ordered LaGa₀.₅Al₀.₅O₃ (space group C2/m, No. 12), free carriers (electrons) | HSE06 + spin-orbit coupling | 600 K Seebeck coefficient when doped to 1e+18 carriers per cubic centimeter -509 uV/K | 600 K Seebeck coefficient when doped to 1e+19 carriers per cubic centimeter -313 uV/K | 600 K Seebeck coefficient when doped to 1e+20 carriers per cubic centimeter -135 uV/K
BiInSe₂ (space group R3m, No. 160), positive charge carriers (holes) | HSE06 + spin-orbit coupling | 600 K Seebeck coefficient when doped to 1e+18 carriers per cubic centimeter 95 uV/K | 600 K Seebeck coefficient when doped to 1e+19 carriers per cubic centimeter 263 uV/K | 600 K Seebeck coefficient when doped to 1e+20 carriers per cubic centimeter 181 uV/K | 600 K Seebeck coefficient when doped to 1e+21 carriers per cubic centimeter 80 uV/K
CdAlSbSe (space group R3m), holes | r2SCAN + spin-orbit coupling (remark: The undoped crystal's own electrons and holes change the coefficient by 10 μV/K or more up to 10¹⁸ per cm³ at 900 K, and the second set's often at heavier doping and lower temperature too. Those values hang on the gap, and on giving electrons and holes the same relaxation time. r2SCAN usually makes a gap too narrow. HSE06 gives these bands a gap of 1.06 eV) | 600 K Seebeck coefficient when doped to 1e+18 carriers per cubic centimeter 480 uV/K | 600 K Seebeck coefficient when doped to 1e+19 carriers per cubic centimeter 288 uV/K | 600 K Seebeck coefficient when doped to 1e+20 carriers per cubic centimeter 135 uV/K | 600 K Seebeck coefficient when doped to 1e+21 carriers per cubic centimeter 55 uV/K
cubic Ba₂BiTaO₆, free carriers (electrons) | r2SCAN + spin-orbit coupling | 600 K Seebeck coefficient when doped to 1e+18 carriers per cubic centimeter -643 uV/K | 600 K Seebeck coefficient when doped to 1e+19 carriers per cubic centimeter -446 uV/K | 600 K Seebeck coefficient when doped to 1e+20 carriers per cubic centimeter -254 uV/K | 600 K Seebeck coefficient when doped to 1e+21 carriers per cubic centimeter -103 uV/K